Q: What does DFT-r2SCAN give for LaLuO3 (Pnma) (+2% biaxial strain in the (001) plane)?
A: The maximum first-shell bond length around lutetium is 2.264 Å and the relative change in the (001) interplanar spacing is -1.712 %.